First-principles data

rutile NiF2 [P42/mnm], Sb substituting for Ni, 1 in 8 by N12 (remark: doubtful: the moment doesn't fit the electron count, so bands are partly filled on this k-mesh) => cell spin magnetic moment 1.616 μB, largest single-site spin moment (m_max) 1.530 μB
CoCuAl2 [Cmme] by r2SCAN meta-GGA => V/N 12.1 Å³ per atom
TaWReS6, arsenic substituting for sulfur (As_{S}) (next to 1 Re and 2 W) in a sheet, 1 in 30 by MACE-MPA-0 (machine-learned potential) => substitution energy E_sub 0.80 eV
Ni6InPdSn3Sb [Pmm2] by r2SCAN meta-GGA => formation enthalpy -0.17 eV per atom